Calculated properties

| compound | case | theory | remark | E$_a$,des of the gaseous product at 250 °C (Arrhenius) [eV] | log10 k in s⁻¹ for the product desorption step at 250 °C |
|---|---|---|---|---|---|
| amorphous HfO2 with 6.7 OH per nm² | reaction O-H* + GeCl4 → O-GeCl3* + HCl, 1.19 nm² cell, gas at 10 Pa | transition-state theory on rev-vdW-DF2//r2SCAN+rVV10 | not checked against measurements; one patch of a glass that a learned potential made | 0.22 | 12.4 |